Computed values

crystal & symmetry & functional & rigidity modulus [GPa] & elastic modulus (E) [GPa] \\
\hline
CuGaSeTe & No. 9 & r2SCAN+rVV10 & 30 & 78 \\
GeRuSe & No. 31 & r2SCAN+rVV10 & 100 & 244 \\
F6HgKZn & No. 216 & r2SCAN meta-GGA & 24 & 66 \\
O6SrTa3 & No. 71 & r2SCAN meta-GGA & 111 & 279 \\
B2Cs2KO6Sc & No. 4 & r2SCAN meta-GGA & 12 & 33 \\
Al5Bi2LaS12 & No. 142 & r2SCAN meta-GGA & 35 & 91 \\
C3Cd4Ti5 & No. 166 & r2SCAN meta-GGA & 75 & 185 \\
AsBi2In2Na2Sb5 & No. 6 & r2SCAN meta-GGA & 14 & 34 \\
CaMg30O32Ti & No. 123 & r2SCAN+U & 129 & 306 \\
Al2C & No. 166 & r2SCAN meta-GGA & 78 & 196 \\
lithium vanadium oxyfluoride (Li2VO2F) & No. 194 & r2SCAN+U & 100 & 233 \\
Pb5S4Se & No. 87 & r2SCAN meta-GGA & 31 & 78 \\